Computed values

## tetragonal WO3 in P4/ncc
GW (G₀W₀@r²SCAN) results
theoretical smallest direct gap: 2.45 eV
Z(VBM): 0.72
Z(CBM): 0.79
theoretical E_g (with SOC): 2.40 eV
theoretical SOC-corrected minimum direct gap: 2.40 eV
measured: WO3 (P21/c): smallest direct gap = 3.5 eV (direct optical gap, photoelectrochemical); WO3 (phase not stated): band gap = 2.8 eV (indirect, approximate)

## Rb2SrCl6 in C2/m
HSE06 results
theoretical smallest direct gap: 4.22 eV
theoretical E_g (with SOC): 4.17 eV

## Ni2Sc2O7 in Fd-3m
HSE06 results
theoretical smallest direct gap: 2.00 eV
theoretical E_g (with SOC): 2.00 eV

## TlAgMgCl4 in P21/m
r²SCAN+rVV10 results
theoretical smallest direct gap: 3.75 eV
theoretical E_g (with SOC): 3.58 eV

## RaBe2P2 in I4/mmm
HSE06 results
theoretical smallest direct gap: 1.17 eV
theoretical E_g (with SOC): 0.89 eV
theoretical SOC-corrected minimum direct gap: 1.10 eV

## Ra2MgPuO6 in Fm-3m
HSE06 results
theoretical smallest direct gap: 2.70 eV

## La3N2Cl3 in Cmcm
HSE06 results
theoretical smallest direct gap: 2.72 eV
theoretical E_g (with SOC): 2.25 eV

## C3H5N2O4PZn in P21/c
r²SCAN+rVV10 results
theoretical smallest direct gap: 5.19 eV